First-principles data

Pd at the coincidence interface of Ir(111) with Ti-terminated TiN(111), one solute atom per 1.02 nm², matched at 16:13 surface cells, rotated by 13.9°, TiN strained by 0.8% and 0.8% / PBEsol (remark: not checked against measurements; an idealized interface, with no sites tried inside the TiN) / segregation energy from a substitutional site in bulk Ir (negative if bound) (most stable site): -0.29 eV